DFT results

Compound, Space group, Method, Result
Na2TlBiSe4, P2/m, r2SCAN+rVV10, me* 0.28 mₑ
Ti4V2Mo, R-3m, DFT-r2SCAN, "real part of the dielectric constant at a wavelength of 633 nm -1.8; optical dielectric constant (imaginary part, 633 nm) 19"
Zr5Fe2Pt, I4/mcm, DFT-r2SCAN, cell volume per atom 19.1 Å3/atom
ABW-type RbAlSiO4, -, r2SCAN + SOC, valence-band spin splitting Δv 0.00 meV; spin splitting of the conduction band 0.00 meV